Simulation summary

Q: What does r2SCAN give for monoclinic Pd2Cl5F3 (Cm)?
A: The theoretical E_gap is 0.40 eV.

Q: What does TPSS give for tetragonal AgIn4AlTe8 (P-42m)?
A: The theoretical E_gap is 0.53 eV.